Calculated properties

compound  theory  remark  result
MoNi₃/GaAs(110) metal-semiconductor junction  r2SCAN with HSE06 band edges  this method failed its lab check  n-SBH 0.52 eV; p-SBH 0.71 eV
ZrRu/6H-SiC(0001) metal-semiconductor junction  r2SCAN with HSE06 band edges  this method failed its lab check  n-SBH 1.05 eV; p-SBH 1.86 eV
Be on SiGe(110)  r2SCAN with HSE06 band edges  -  n-SBH 0.53 eV; p-SBH 0.51 eV
NaCl-type ThP(100)/tetragonal ScPO₄(110) stack  r2SCAN+rVV10 with HSE06 band edges  this method failed a lab check: a barrier's change between two metals on one substrate  n-SBH 1.04 eV; p-SBH 5.67 eV
tetragonal CoSn₂(100)/tetragonal Ga₂AsP(100) [zincblende (110)] stack  r2SCAN+rVV10 with HSE06 band edges  this method failed a lab check: a barrier's change between two metals on one substrate  n-SBH 1.11 eV; p-SBH 0.65 eV
Pm-3m Pd3Sn(110) on F-43m CdS(110)  r2SCAN+rVV10 with HSE06 band edges  this method failed a lab check: a barrier's change between two metals on one substrate  n-SBH 0.15 eV; p-SBH 1.96 eV
Lu₃Si₅/Ge(110) metal-semiconductor junction  r2SCAN with HSE06 band edges  -  n-SBH 0.37 eV; p-SBH 0.29 eV
a-SiO₀.₈N₀.₈ deposited on In₂AsP  r2SCAN with hybrid band edges  a learned potential made the glass; this method failed its lab check  conduction band step from the semiconductor to the insulator 3.92 eV; valence band step from the insulator to the semiconductor 1.765 eV
Pnma ZrGe(110) on I-42d MgGeAs2(110)  r2SCAN+rVV10 with HSE06 band edges  this method failed a lab check: a barrier's change between two metals on one substrate  n-SBH 0.76 eV; p-SBH 0.75 eV
Y₃Si₅/GaP(110) metal-semiconductor junction  r2SCAN with HSE06 band edges  this method failed a lab check: a barrier's change between two contacts on one III–V crystal; this method failed a lab check: a barrier's change between two nitrides or other such compounds on Si or Ge  n-SBH 1.20 eV; p-SBH 1.04 eV
trigonal Ta₂C(101̄0)/cubic SrTe(100) stack  r2SCAN+rVV10 with HSE06 band edges  this method failed a lab check: a barrier's change between two metals on one substrate  n-SBH 0.35 eV; p-SBH 1.84 eV
tetragonal TaTe₄(100)/cubic C(111) stack  r2SCAN+rVV10 with HSE06 band edges  this method failed a lab check: a barrier's change between two metals on one substrate  n-SBH 3.56 eV; p-SBH 1.74 eV